{"compound": "Mo(cyclo[CCHCHCHCH])Cp adsorbed on Mo(111)", "method": "RPBE//rev-vdW-DF2", "remark": "the same calculation in rev-vdW-DF2 missed its lab check", "formation energy (reference species: Mo(s), CH4(g), H2(g)) [eV]": 11.29}
{"compound": "(001)Si/SiO2 structure (model no. 2)", "system": "added F atom (bonded to 1 Si at 1.61 Å; 0.2 Å into the amorphous SiO2 from the interface) at a regular Si-Si bond with added 2 F (charge 0; 1.1 Å into the Si from the interface) in a stack", "method": "HSE06", "remark": "one small model of the interface", "q_IAO(F) in the ground state [e]": -0.55}
{"compound": "CClI2 → CClI + I (gas phase)", "method": "B2GP-PLYP-D3(BJ)//ωB97X-D3(BJ)", "remark": "not checked against measurements", "bond dissociation energy D_0 [eV]": 1.87}
{"compound": "a-SiBCN containing 8 at.% H (Si28B24N54C8H10 cell)", "system": "reaction Si-N + HF → Si-F + H-N of one molecule with one Si-N bond, at the transition state for one representative 1.78 Å Si–N bond, attacked Si coordinated by 4 N, leaving N by 3 Si at 111° and 122° to that bond", "method": "r2SCAN+rVV10", "remark": "the glass is a bond-switching model", "Bader effective charge of the Si being attacked [e]": 3.07, "net atomic charge of the leaving N from Bader analysis [e]": -2.22, "Bader charge q of the F from the incoming molecule [e]": -0.79, "net Bader charge on the transferring H [e]": 0.63}
{"compound": "reaction Ta((CH3)3CN)(N(CH3)2)3* → Ta(N(CH3)2)3* + (CH3)3CN* on Si-terminated TaSi2(10-12)", "method": "RPBE//rev-vdW-DF2", "E_a,app (from the gas-phase reactant) [eV]": 1.89}
{"compound": "In-Ga-Zn oxide (amorphous, 1:3:2 metal atomic ratio)", "system": "O atom (bonded to 3 Ga; 3.50 Å from the defect) at interstitial H (charge +1; as a hydroxyl; nearest metals Ga at 2.5 Å, Ga at 2.6 Å, In at 2.9 Å, In at 3.3 Å and Zn at 3.5 Å)", "method": "r2SCAN", "remark": "not checked against measurements; a learned potential made the glass; without the cell's charged background, about 0.2 eV higher per unit of positive charge; with the core hole its sign may differ", "initial-state chemical shift of the O 1s binding energy from its mean in the defect-free film [eV]": -0.45, "initial-state O 1s core-level shift (CLS) from the same atom's binding energy in the pristine structure [eV]": 0.30}
{"compound": "TiAl3 (titanium trialuminide)", "space_group": "I4/mmm, tetragonal", "system": "one Cl atom captured by the Al monovacancy, most favorable of the nonequivalent Al sites, Cl surrounded by 4 Ti and 8 Al atoms", "method": "r2SCAN", "lowest of the three local vibrational mode energies of Cl (host atoms fixed) [meV]": 26, "energy quantum of the second-highest of the three localised chlorine vibrations with the host held fixed [meV]": 26, "highest vibrational mode energy ħω of Cl (host atoms fixed) [meV]": 26}
{"compound": "amorphous InGaZnO4 of low density (5.24 g/cm³)", "system": "Ga atom (neighbours O at 1.78, 1.84, 1.87 and 1.90 Å; nearest metal In at 2.98 Å; 2.31 Å from the defect) at interstitial H (charge +1; as a hydroxyl; nearest metals Ga at 2.3 Å, Zn at 2.6 Å, Zn at 2.8 Å, Ga at 3.3 Å and In at 3.5 Å)", "method": "LAK ΔSCF on r2SCAN geometries", "remark": "not checked against measurements; a learned potential made the glass; without the cell's charged background, about 0.2 eV higher per unit of positive charge", "Ga 2p BE shift vs. mean Ga BE of the defect-free film [eV]": 0.47}
{"compound": "(100)-oriented Si0.5Ge0.5 in the 2×1 dimer reconstruction with one chemisorbed H at every dimer atom", "system": "C atom (in C2H6N; bonded to 3 H and N; one of 2 alike) of reacted Sn(NMe2)4 (split into C6H18N3Sn (on Ge) and C2H6N (on Si)), at a coverage of 0.82/nm²", "method": "r2SCAN ΔSCF on r2SCAN+rVV10 geometries", "remark": "its lab check passed, but had no case like this; one random arrangement of the alloy; other products may be lower", "C 1s XPS peak position on a binding-energy scale zeroed at the adsorbate-free surface's vacuum level and calibrated with one measured line [eV]": 289.80}
{"compound": "N_O defect in amorphous In2O3", "system": "4-fold O site, pre-defect In–O distances 2.15/2.17/2.20/2.33 Å", "method": "HSE06 (relaxed in HSE06)", "remark": "a learned potential made the glass; not checked against measurements, and a related check on crystals missed; one site in one model", "O-vacancy filling reaction energy vs. ½N2 (q_empty = 0, q_filled = -1, E_F at CBM, favorable below zero) [eV]": 0.90}
{"compound": "the reaction H2* → 2 H* on Ru(0001) precovered with 1.9 acac per nm²", "system": "1.59 nm² cell, acac: acetylacetonate", "method": "harmonic transition-state theory on RPBE//rev-vdW-DF2", "log10 of the site-normalized backward rate constant in s⁻¹ at unit coverages, 300 °C": 8.5, "log₁₀ of the reaction probability per gas-surface collision at 300 °C, without blocking by the layer": -0.7}
{"compound": "methylated a-SiO2 (SiOCH model) with 2.8 Si-CH3 and 1.4 OH per nm²", "system": "reaction O-H* + Ru(tmm)(CO)3 → O-Ru(CO)3(tmm·H)* (Ru(tmm)(CO)3 = tricarbonyl(trimethylenemethane)ruthenium) at a full inhibitor layer of pivalic acid (bound by tBuCOOH + OH* → C5H9O2* + H2O; 0.7 per nm²), 1.45 nm² of surface per supercell", "method": "ωB97M-V//r2SCAN+rVV10", "remark": "not checked against measurements; one patch of a glass that a learned potential made; the slab may have a lower form", "E_TS relative to the separated reactants [eV]": 1.07, "activation energy from the adsorbed state [eV]": 1.65, "ΔE_TS, inhibited minus uninhibited surface, each at its best site [eV]": 0.44, "reaction energy before product desorption, relative to the separated reactants [eV]": -0.24}
{"compound": "gaseous Al(OiPr)3", "system": "name: triisopropoxoaluminium", "method": "binary-encounter-Bethe (BEB) theory on Hartree-Fock orbitals with an ωB97M-V threshold", "remark": "not checked against measurements", "Maxwellian electron-impact ionization rate coefficient at T_e = 2 eV [m³/s]": 4e-16, "Maxwellian electron-impact ionization rate coefficient at T_e = 3 eV [m³/s]": 3.9e-15, "Maxwellian electron-impact ionization rate coefficient at T_e = 5 eV [m³/s]": 3e-14, "Maxwellian electron-impact ionization rate coefficient at T_e = 10 eV [m³/s]": 1.8e-13}
{"compound": "In-Ga-Zn oxide (amorphous, 2:1:2 metal atomic ratio)", "system": "In atom (bonded to 5 O and 1 H; to 6 O without the defect; 2.16 Å from the defect) at an O vacancy holding one H (charge +1; as H on metal; the missing O was bonded to 2 In, 1 Ga and 1 Zn; nearest metals Zn at 1.9 Å, In at 2.2 Å, Ga at 2.4 Å, In at 2.6 Å and Zn at 3.1 Å)", "method": "HSE06 on r2SCAN geometries", "remark": "such values missed their lab check, which had only other elements; a learned potential made the glass", "¹¹⁵In quadrupole coupling C_Q (eQV_zz/h) [MHz]": 228}
{"compound": "fourth intermediate in the aqueous cleavage of the Si-N bond of Si(NH2)2(OH)-N(SiH3)2 (a cluster model of silicon nitride) by HF with H3O⁺", "system": "3 further explicit waters, etchant at 1 mol/L, its parts already together, associative path; at this point: adduct", "method": "B3LYP-D4/C-PCM", "Si(central)–N(leaving) bond length [Å]": 1.823, "d(Si–F) of the new bond [Å]": 1.716, "angle subtended at the central atom by the added group and the leaving group [degrees]": 91}
{"compound": "monoclinic hafnia", "space_group": "P21/c, monoclinic", "system": "carbon in an interstitial position, charge -1, spin 1/2, about C1 symmetry, nucleus: Hf with 7 O at 2.11 to 2.31 Å and 1 C at 2.17 Å, 2.17 Å from the atom with the most spin", "method": "r2SCAN on HSE06 geometries", "remark": "this charge is never the stable one; the isotropic part lacks core polarization", "¹⁷⁷Hf isotropic hyperfine parameter a_iso [MHz]": 3.83, "axial hyperfine constant b of hafnium-177 with A∥ = a + 2b [MHz]": 2.43}
{"compound": "In-Ga-Zn oxide (amorphous, 5:1:6 metal atomic ratio)", "system": "O atom (bonded to 1 In and 2 Zn; 2.90 Å from the defect) at an O vacancy holding one H (charge +1; as H on metal; the missing O was bonded to 1 In, 1 Ga and 1 Zn; nearest metals Ga at 1.8 Å, Zn at 2.0 Å, In at 2.5 Å, Zn at 3.3 Å and In at 3.8 Å)", "method": "r2SCAN", "remark": "not checked against measurements; a learned potential made the glass; without the cell's charged background, about 0.2 eV higher per unit of positive charge; with the core hole its sign may differ", "initial-state chemical shift of the O 1s binding energy from its mean in the defect-free film [eV]": 0.05, "initial-state O 1s core-level shift (CLS) from the same atom's binding energy in the pristine structure [eV]": -0.01}
{"compound": "pair of neutral Ar and La atoms in vacuum", "system": "lowest-energy electronic solution found", "method": "scalar-relativistic r2SCAN", "relative energy E_rel of the second-lowest vs. the lowest electronic configuration found at 1.5 Å [eV]": 0.06, "relative energy E_rel of the second-lowest vs. the lowest electronic configuration found at 1.6 Å [eV]": 0.27, "relative energy E_rel of the second-lowest vs. the lowest electronic configuration found at 1.8 Å [eV]": 0.33, "relative energy E_rel of the second-lowest vs. the lowest electronic configuration found at 2 Å [eV]": 0.14, "relative energy E_rel of the second-lowest vs. the lowest electronic configuration found at 2.2 Å [eV]": 0.07, "relative energy E_rel of the second-lowest vs. the lowest electronic configuration found at 2.4 Å [eV]": 0.06}
{"compound": "Sc3P", "space_group": "Pnma, orthorhombic", "system": "c < a < b setting", "method": "r2SCAN", "unit-cell edge length a [Å]": 6.787, "cell length b [Å]": 8.435, "unit-cell edge length c [Å]": 5.769}
{"compound": "B2 ZnCu", "method": "PBEsol", "remark": "not checked against measurements", "(ħω_p)² [eV²]": 94.8}
{"compound": "gas-phase reaction Zr(OMe)4(SMe2) → Zr(OMe)4 + Me2S", "method": "ωB97M-V//PBE0-D3(BJ)", "remark": "not checked against measurements", "bond dissociation enthalpy (BDE) at 298 K [kJ mol⁻¹]": 39.6, "G(products) − G(reactants) at 298 K and 1 bar [kJ mol⁻¹]": -6, "G(products) − G(reactants) at 500 K and 1 bar [kJ mol⁻¹]": -39, "G(products) − G(reactants) at 700 K and 1 bar [kJ mol⁻¹]": -70}
{"compound": "Si(100)-(2×1), with one F on each dimer atom", "system": "surface Si atom (bonded to 4 Si; 2.7 Å below the surface's top heavy atom; one of 8 alike)", "method": "HSE06 ΔSCF on r2SCAN+rVV10 geometries", "Si 2p3/2 XPS binding energy on the vacuum scale with single-line experimental calibration [eV]": 105.62, "XPS chemical shift of Si 2p3/2 from the substrate component [eV]": -0.10}
{"compound": "diamond (carbon)", "system": "substitutional zinc, -2 charge state, excluding phonon scattering by free carriers", "method": "PBEsol (partly with r2SCAN force constants) + T-matrix and Boltzmann transport", "remark": "the same calculation in r2SCAN missed its lab check on dopants that give free carriers; rough, as it's largely extrapolated to long waves; from a small supercell, whose images affect the defect strongly", "lattice thermal conductivity at 300 K for a defect concentration of 1 × 10²¹ cm⁻³ [W/(m·K)]": 170}
{"compound": "ZnO (zinc(II) oxide)", "system": "nitrogen–hydrogen complex (N_O–H_i), charge +1, spin 1/2, about Cs symmetry, nucleus: Zn with 3 O at 1.89 to 1.91 Å, 1 H at 2.17 Å and 1 N at 2.30 Å, 2.3 Å from the atom with the most spin", "method": "DD-PBE0 on HSE06 geometries", "C_Q(⁶⁷Zn) [MHz]": 55.4, "Voronoi spin population of the atom [electrons]": 0.038}